Calculated properties

[r²SCAN] Hf0.5Zr0.5O2 in the tetragonal P42/nmc structure with Sc replacing 6.25% of the cations, charge-balanced by vacancies on 1.56% of the O sites, clamped to the polar phase's (111) plane at +3% biaxial strain, in its own lowest orientation, one quasi-random Hf15Zr15Sc2O63 cell (remark: not checked against measurements; the tetragonal cell is distorted, and is tetragonal only on average): shortest edge of the pseudocubic cell = 5.123 Å, middle edge of the pseudocubic cell = 5.133 Å, longest edge of the pseudocubic cell = 5.260 Å